DFT results

## Be2ZnCd2SSe4 (Cm)
mBEEF results
remark: doubtful: it includes the strain energy of another functional's geometry
enthalpy of formation: -0.75 eV per atom

## Mg5Y (R32), (10-10) facet, thickness t = 6.4 Å
vdW-DF-C09 results
electron work function: 3.00 eV

## MgTi2Rh3 (P4/mmm), Ni_Rh (next to 4 Mg, 6 Rh and 4 Ti), 1 of 12 replaced
vdW-DF-cx results
D(E) averaged from about 0.4 eV below to about 0.4 eV above EF: 0.834 states/eV per atom

## Mg2TiO4 (Pbam), Nb_Ti, 1 of 4 replaced
HSE06 results
remark: doubtful
total spin magnetic moment of the cell: 1 μB

## RuB2 (Pmmn), (110) surface, 9.7 Å film
BLYP results
remark: doubtful: it includes the strain energy of another functional's geometry
specific surface energy: 1.55 J m⁻²

## Mg2Ga3AlO8 (C2/m), V_O^× (next to 1 Al, 2 Ga and 1 Mg), 28-atom simulation cell, with respect to the elemental phases
PBEsol results
energy of formation: 5.10 eV

## LuIr3B2 (P6/mmm), V_Lu^×, supercell size: 36 atoms
r2SCAN results
average displacement of first-nearest-neighbor atoms away from the defect site: -0.019 Å
maximum host-atom displacement: 0.333 Å

## fcc Cu, Rh_Cu, 1 of 27 replaced
r2SCAN results
remark: doubtful
ΔE_sub: -0.12 eV

## CaNi4Sb2 (I4/mcm)
r2SCAN+rVV10 results
D(E) averaged from about 0.4 eV below to about 0.4 eV above EF: 0.584 states/eV per atom

## Sc4InAl2N7 (Cm), V_Sc^× (site 4 of 4), supercell size: 42 atoms
r2SCAN results
remark: doubtful: the moment doesn't fit the electron count, so bands are partly filled on this k-mesh
total spin magnetic moment of the cell: 1.179 μB
maximum local spin moment: 0.487 μB

## AmOCl (P4/nmm), (100) facet, thickness t = 9.9 Å
HSEsol results
VBM depth below vacuum: 5.31 eV

## Nb2C (P-3m1), In substituting for Nb, 1 in 18
PBEsol results
D(E) averaged from about 0.4 eV below to about 0.4 eV above EF: 0.486 states/eV per atom

## Ba2FeTaO6 (Fm-3m)
PBEsol+DMFT results
remark: not the ground state
largest screened d-shell local moment in the paramagnetic phase: 4.717 μB
maximum instantaneous local moment of a d shell: 4.743 μB

## SrCa4Au2 (P21/m), (001) surface, 8.1 Å film
HSE12s+SOC results
calculated VBM–CBM gap: 0.00 eV

## HfTi5In6 (Immm)
PBEsol results
bulk modulus: 109 GPa

## 2H ε-GaSe, In_Se (site 2 of 2), 1 of 16 replaced
PBEsol results
remark: doubtful: it includes the strain energy of another functional's geometry
ΔE_sub: 2.78 eV